formation of [Hf(HO<sub>2</sub>)(OH)(H<sub>2</sub>O)<sub>5</sub>]²⁺ from [Hf(OH)<sub>2</sub>(H<sub>2</sub>O)<sub>6</sub>]²⁺ and H<sub>2</sub>O<sub>2</sub> with release of 2 H<sub>2</sub>O in aqueous solution, ligand, in any protonation state: peroxide
functional: r²SCAN-D4/SMD//B3LYP-D4 with 12 explicit outer waters
remark: not checked against measurements, and ωB97M-V/SMD's mean absolute error on binding constants is 1.8 log units
log K value for the reaction at 25 °C: 5.2

gas-phase electron-impact dissociative ionization e + WO<sub>2</sub>(OH)<sub>2</sub> → WO<sub>2</sub>(OH)⁺ + OH + 2e
functional: PBE0-D3(BJ)//ωB97X-D3(BJ)
remark: not checked against measurements
minimum energy thermochemically required for the reaction at 0 K: 14.16 eV

t-HfO<sub>2</sub>:Mg (P42/nmc) with 9.38% Mg on the cation sublattice and 4.69% charge-compensating V_O on the O sublattice, zero pressure, one Hf<sub>29</sub>Mg<sub>3</sub>O<sub>61</sub> SQS
functional: r²SCAN+rVV10
remark: the tetragonal cell is distorted, and is tetragonal only on average; nearer to cubic than to tetragonal
effective number of nearest neighbors of Mg: 5.3
average first-shell bond length of Mg: 2.115 Å
effective number of nearest neighbors of Hf: 6.7
average first-shell bond length of Hf: 2.130 Å
effective number of nearest neighbors of O: 3.5
average first-shell bond length of O: 2.132 Å

the aqueous cleavage of the Ga-As bond of Ga(OH)2(H2O)-AsH2 (a cluster model of GaAs) by H3PO4, 3 further explicit waters, etchant at 1 mol/L, a path on which the metal first binds the new group
functional: PBE0-D3(BJ)/SMD//B3LYP-D4
remark: this method missed its lab check; in ωB97M-V/SMD it lies below a neighboring minimum, so is no barrier from that side; includes the metal's uptake of water; the metal may hold too few waters
free energy at 25 °C of the third activated complex (cleavage of the Ga-As bond) with the separated reactants taken as zero: -2.6 kJ mol⁻¹

parallel bilayer of GaS on H-MoTe2 in AbA CaaC stacking, sites labeled bottom to top, uppercase for anions and lowercase for cations, strained to the same lattice parameter
functional: r²SCAN+rVV10
remark: not checked against measurements
energy relative to AbA BccB stacking: 9.85 meV per unit cell
interlayer gap Δz between the interfacial atomic planes: 3.446 Å
dipole potential step (upper vacuum relative to lower vacuum): 58.3 mV
wavenumber of the rigid-layer shear mode: 13.2 cm^-1
rigid-layer breathing mode frequency: 26.3 cm^-1
interlayer electron transfer (bottom to top): -1.10 ×10¹² cm⁻²

HfZrO<sub>4</sub> in Pc, #7, carbon substitutional on oxygen neighboring a carbon substitutional on oxygen, polar orthorhombic phase, Hf and Zr in alternate (001) planes, charge 0, on the O site with 2 Hf at 2.12 to 2.24 Å and 2 Zr at 2.15 to 2.26 Å and the O site with 2 Hf at 2.13 to 2.25 Å and 2 Zr at 2.13 to 2.26 Å, atom: C with 1 C at 1.36 Å, 2 Zr at 2.18 to 2.21 Å and 2 Hf at 2.32 to 2.58 Å, part of the defect
functional: PBEsol ΔSCF on r²SCAN geometries
remark: such values missed their lab check
C 1s core-level shift with respect to C_O in the -2 charge state: 2.38 eV

monoclinic (P21/c) Hf0.5Zr0.5O2 with Lu on 6.25% of the cation sites and compensating vacancies on 1.56% of the O sites, clamped to the polar phase's (001) plane at +2% biaxial strain, in its own lowest orientation, one quasi-random Hf15Zr15Lu2O63 cell
functional: r2SCAN
remark: not checked against measurements
short lattice constant of the pseudocubic cell: 5.161 Å
intermediate pseudo-cubic cell parameter: 5.163 Å
longest edge of the pseudocubic cell: 5.377 Å

polar orthorhombic (Pca21) HfO2 with uncompensated vacancies on 1.56% of the O sites, (001) film at -2% biaxial strain, Hf32O63 cell, uniform polarization reversal with the polar and spacer layers swapping roles
functional: LDA
remark: the same calculation in r2SCAN+rVV10 missed its lab check; real films switch at far lower fields
intrinsic coercive field from the maximum slope of the switching path, forward: 19.5 MV/cm
intrinsic E<sub>c</sub> from the steepest slope of the path (backward): 18.0 MV/cm

clean TiN(100), tricarbonyl(trimethylenemethane)ruthenium adsorbed on a full inhibitor layer of acetic acid (bound by AcOH → C2H3O2* + ½ H2; 5.6 per nm²), A = 1.78 nm² per cell
functional: optB88-vdW//r²SCAN+rVV10
remark: not checked against measurements
non-dissociative adsorption energy (negative if bound): -0.61 eV

MoSi<sub>2</sub> in I4/mmm, #139, lithium substitutional on molybdenum, rich limits from the elemental reference phases or the onset of spontaneous vacancy formation, neglecting secondary compound phases
functional: optB86b-vdW on r²SCAN geometries
remark: not checked against measurements; may not be converged with the cell's size
E<sub>sol</sub>(Li), Mo-rich, μ_Li = E<sub>bulk</sub>(Li): 2.56 eV
E<sub>sol</sub>(Li), Si-rich, μ_Li = E<sub>bulk</sub>(Li): 1.18 eV

monoclinic ZrO<sub>2</sub>, gold in an interstitial position
functional: r2SCAN
Au–O nearest-neighbour bond length for charge -1: 2.22 Å

a-Al<sub>2</sub>O<sub>3</sub> slab with 7.2 surface OH per nm², reaction Si(nBu)(OH)3 → C4H11O3Si* + H* (by O-H scission; Si(nBu)(OH)3 = butyltrihydroxysilane), A = 1.11 nm² per cell
functional: r²SCAN+rVV10
remark: this method missed its lab check on barriers; crowded by its periodic images; one patch of a glass that a learned potential made; the slab has a lower form
ΔE‡ (from the adsorbed state): 0.60 eV
transition-state energy relative to the separated reactants: -1.44 eV

adlayer of Cp on Si/Ti-terminated C54-TiSi2(131) (axes a < b < c), in-plane cell area 1.11 nm²
functional: rev-vdW-DF2
remark: not checked against measurements; a forced packing, past saturation
ΔE<sub>f</sub> per adsorbate at 4.5 nm^-2 vs. CH<sub>4</sub>(g) and H<sub>2</sub>(g), mean: 5.36 eV
ΔE<sub>f</sub> per adsorbate at 5.4 nm^-2 vs. CH<sub>4</sub>(g) and H<sub>2</sub>(g), mean: 5.77 eV

a single Cu adatom at a B step (with a triangular microfacet), with Sn in every second site of its edge, of Cu(111)
functional: transition-state theory on RPBE with r²SCAN+rVV10's prefactor
remark: the same calculation in r2SCAN+rVV10 missed its lab check on barriers; the adatom is metastable, as it's lower once it enters or rearranges the surface; the added element's arrangement is assumed
hopping rate per path for step descent at 25 °C: 7800 s⁻¹
hopping rate per path for step descent at 100 °C: 410000 s⁻¹
hopping rate per path for step descent at 250 °C: 3.7e+07 s⁻¹
hopping rate per path for step descent at 400 °C: 4.5e+08 s⁻¹

β-Si<sub>3</sub>N<sub>4</sub>(0001) slab terminated by 6.0 NH<sub>2</sub> and 6.0 NH per square nanometer of surface, C atom (in C10H24N3W; bonded to 3 H and C; one of 6 alike) of the adsorbed product of the step N-H* + W(NtBu)2(NMe2)2 → N-W(NtBu)2(NMe2)* + HNMe2, 0.67 nm⁻² coverage
functional: HSE06 ΔSCF on r²SCAN+rVV10 geometries
remark: not checked against measurements; the product may have lower forms
core-level C 1s binding-energy shift (relative to C bonded to 3 H and C in gaseous W(NtBu)2(NMe2)2): -0.83 eV

Al<sub>3</sub>Sc in Pm-3m, #221, hydrogen in an interstitial position
functional: RPBE
remark: not checked against measurements
relative formation energy of H (most stable site = 0) under extreme Al-rich conditions, at which a native defect forms at no energy cost: 0.08 eV
relative formation energy of H (most stable site = 0) under extreme Sc-rich conditions, at which a native defect forms at no energy cost: 0.00 eV
formation energy above that of the most favorable H site, for chemical potentials at the middle of their allowed range: 0.00 eV

the gas-phase oxidative addition Rh(acac) + HI → RhH(acac)I, acac: acetylacetonate
functional: ωB97X-D3(BJ)
remark: a ground state's spin is unsure
Δ<sub>r</sub>S(298 K, 1 bar): -156.6 J/(mol K)
change in zero-point energy on reaction: 12.1 kJ mol⁻¹

In-Ga-O in the amorphous phase (In:Ga at. ratio 1:5), Ga atom (bonded to 4 O; 2.43 Å from the defect) at interstitial H (charge +1; as a hydroxyl; nearest metals Ga at 2.4 Å, Ga at 2.6 Å, In at 2.7 Å, Ga at 2.9 Å and Ga at 3.6 Å)
functional: LAK on r²SCAN geometries
remark: such values missed their lab check; a learned potential made the glass
C_Q (e²qQ/h) of ⁷¹Ga: -21.6 MHz

amorphous indium gallium zinc oxide with an atomic ratio of In:Ga:Zn = 1:3:6, In atom (bonded to 5 O; 2.54 Å from the defect) at interstitial H (charge +1; as a hydroxyl; nearest metals Zn at 2.5 Å, In at 2.5 Å, Zn at 2.8 Å, In at 2.8 Å and Zn at 2.8 Å)
functional: HSE06 on r²SCAN geometries
remark: such values missed their lab check, which had only other elements; a learned potential made the glass
¹¹⁵In nuclear quadrupole coupling constant (C_Q): 248 MHz

SiH adsorbed on Rh(111) precovered with 7.0 SiCl per nm², 1.01 nm² cell
functional: r²SCAN+rVV10//rev-vdW-DF2
remark: the same calculation in rev-vdW-DF2 missed its lab check on clean surfaces; the slab's lower magnetic state isn't used
formation energy relative to SiH<sub>4</sub>(g) and H<sub>2</sub>(g): -2.06 eV
weakening of adsorption relative to the clean surface (positive if weaker): -0.05 eV

AlN(0001), with three F for every four top Al atoms, etch step *AlF + HF(g) → *AlF-F + H (on 1 N) (HF splitting its H-F bond), at a site with one N that starts bonded to Al at 1.91, Al at 1.91, Al at 1.91 and Al at 1.91 Å, 1.00 nm² cell
functional: r²SCAN+rVV10
remark: the polar slab has an unscreened field; the saddle covers only a later part of the step
Al-F distance at the transition state (a bond that the reaction forms): 1.81 Å
scissile F–H bond length in the transition structure: 1.09 Å
lower limit for the imaginary reaction-coordinate frequency of the activated complex: 790 cm^-1

the gas-phase reaction MoF6 + cyclo[CH2SiH2CH2SiH2] → Mo(CH2SiH2CH2SiH2F)F5, second reactant: a molecular model of a carbosilane ring of two Si; surface modeled: a low-k organosilicate
functional: ωB97M-V//ωB97X-D3(BJ)
κ<sub>Eckart</sub> (highest TS, 100 °C): 1
κ<sub>Eckart</sub> (highest TS, 200 °C): 1
κ<sub>Eckart</sub> (highest TS, 300 °C): 1
κ<sub>Eckart</sub> (highest TS, 400 °C): 1

cluster of 4 Mo atoms on a 1L h-BN sheet, minimum-energy configuration found, non-reacted with the surface
functional: r²SCAN+rVV10
remark: this method missed its lab check
binding energy per atom relative to isolated adatoms (positive = bound): 2.07 eV
E<sub>detach</sub> (one atom to an isolated adatom): 3.23 eV
E<sub>f</sub>/atom, referenced to the bulk metal: 3.67 eV
E<sub>b</sub>/n relative to isolated gas-phase atoms (positive = bound): 2.31 eV
energy to split into supported clusters of 2 and 2 atoms: 3.08 eV

the reaction (CH3)2NNH2* → N(CH3)2* + NH2* on Ru(0001) precovered with 1.9 (EtCp) per nm², 1.59 nm² cell
functional: rev-vdW-DF2
remark: this method missed its lab check on clean surfaces' barriers
E<sub>TS</sub> − E<sub>IS</sub>, with the adsorbed reactant as initial state: 0.24 eV